compound; symmetry; system; functional; remark; result
melonite (NiTe2); -; -; HSE12s; -; "density of states within about 0.2 eV of the Fermi energy 0.443 states/eV per atom; average band velocity magnitude at E_F 6.047 10⁵ m/s"
ErIrSi3; I4mm, no. 107; under uniaxial strain of -1.6% in the [001] direction; PBEsol; -; "density of states within about 0.2 eV of the Fermi energy 1.613 states/eV per atom; spin polarization near the Fermi level -84.16 %; maximum site-projected spin moment 2.473 μ_B; energy relative to the unstrained structure 2.268 meV atom⁻¹; σ_uniaxial (tensile > 0) -2.645 GPa"
Ba2AgAu4Sb3; P-4m2; -; PBEsol; -; density of states within about 0.2 eV of the Fermi energy 0.277 states/eV per atom
CdSeSnTe; P4/mmm, no. 123; -; LAK; -; density of states within about 0.2 eV of the Fermi energy 0.149 states/eV per atom
Ag3AuBa2Sn4; P-4m2, no. 115; -; AM05; -; density of states within about 0.2 eV of the Fermi energy 0.502 states/eV per atom
BaPb2Rh3; P6/mmm, no. 191; -; AM05; -; density of states within about 0.2 eV of the Fermi energy 0.442 states/eV per atom
Se3Te3TiZr2; P3m1, no. 156; at p = 4.5 GPa; LDA; -; density of states within about 0.2 eV of the Fermi energy 0.339 states/eV per atom
Ga5IrU; P4/mmm, no. 123; -; PBEsol+SOC; -; density of states within about 0.2 eV of the Fermi energy 0.637 states/eV per atom
N3Zr4; R3m, no. 160; biaxially strained by +0.8% in the (0001) plane; PBEsol; doubtful: the average over energy may be far from the value at the Fermi level itself, and can even change the other way; density of states within about 0.2 eV of the Fermi energy 0.644 states/eV per atom
NbRhV4; F-43m, no. 216; -; r²SCAN+rVV10; -; density of states within about 0.2 eV of the Fermi energy 1.203 states/eV per atom
GaYZn4; Cmmm, no. 65; -; rMS-RPBEl; -; density of states within about 0.2 eV of the Fermi energy 0.273 states/eV per atom
AgCuNi4; Amm2, no. 38; -; SOGGA; -; "density of states within about 0.2 eV of the Fermi energy 1.579 states/eV per atom; spin polarization near the Fermi level -73.93 %; maximum site-projected spin moment 0.515 μ_B"
W2Si; P-31m; +2% biaxial strain in the (0001) plane, other dimensions held; r2SCAN; -; "density of states within about 0.2 eV of the Fermi energy 0.423 states/eV per atom; energy relative to the unstrained structure 15.99 meV atom⁻¹; mean in-plane stress σ_∥ (positive = tensile) 6.863 GPa"
Co2LiSc4; R-3m, no. 166; -; r2SCAN; doubtful: it relaxed to a cell whose proportions differ from the given one's by over 8%; "density of states within about 0.2 eV of the Fermi energy 0.703 states/eV per atom; shear modulus (VRH average) 23.64 GPa; Hill-averaged Young's modulus 64.48 GPa; C11 110.5 GPa; C12 59.44 GPa; C13 62.79 GPa"
HfS2SnTe2; P-3m1, no. 164; biaxially strained by +2% in the (0001) plane; r²SCAN+rVV10; -; density of states within about 0.2 eV of the Fermi energy 0.154 states/eV per atom
Co2CrGe; P4/mmm, no. 123; at p = 6 GPa; PBEsol+SOC; -; "density of states within about 0.2 eV of the Fermi energy 0.487 states/eV per atom; maximum site-projected spin moment 2.049 μ_B; magnitude of the largest atomic orbital magnetic moment 0.020 μ_B"
BRh3Ta; Pm-3m, no. 221; lattice parameters set to HfRh3B values; vdW-DF2; -; density of states within about 0.2 eV of the Fermi energy 1.589 states/eV per atom
PtSi4; Ccce, no. 68; at p = 5 GPa; PBEsol; -; density of states within about 0.2 eV of the Fermi energy 0.110 states/eV per atom
In3Te4; R-3m, no. 166; -; TM; -; density of states within about 0.2 eV of the Fermi energy 0.209 states/eV per atom
As2In3Sb; P-3m1, no. 164; -; LDA (VWN); -; density of states within about 0.2 eV of the Fermi energy 0.496 states/eV per atom
PdSe; P63mc, no. 186; -; vdW-DF2; -; "density of states within about 0.2 eV of the Fermi energy 1.147 states/eV per atom; average band velocity magnitude at E_F 3.727 10⁵ m/s; total energy with respect to the R-3m structure 99.65 meV atom⁻¹"
CoHf6Se2; P-62m, no. 189; ε = +2.4% along [1-100], all other strain components zero; PBEsol; -; "density of states within about 0.2 eV of the Fermi energy 0.538 states/eV per atom; energy relative to the unstrained structure 6.959 meV atom⁻¹; σ_uniaxial (tensile > 0) 5.047 GPa"
Nb5Se4; I4/m, no. 87; ε = +1.5% along [100], all other strain components zero; PBEsol; -; "density of states within about 0.2 eV of the Fermi energy 0.534 states/eV per atom; energy relative to the unstrained structure 2.291 meV atom⁻¹; σ_uniaxial (tensile > 0) 2.710 GPa"
CMoSi2WY2; Cm, no. 8; under uniaxial strain of -1% in the [001] direction; r2SCAN; -; "density of states within about 0.2 eV of the Fermi energy 0.241 states/eV per atom; energy relative to the unstrained structure 0.964 meV atom⁻¹; σ_uniaxial (tensile > 0) -1.698 GPa"